First-principles data

According to SevenNet-l3i5 (machine-learned potential), BaPd2Ga (R-3m) (remark: without LO-TO splitting) has a highest Γ-point phonon frequency of 175 1/cm. According to PET-OMAD-S (machine-learned potential), AlCu₃ (Pmmm) (remark: without LO-TO splitting) has a highest Γ-point phonon frequency of 312 1/cm.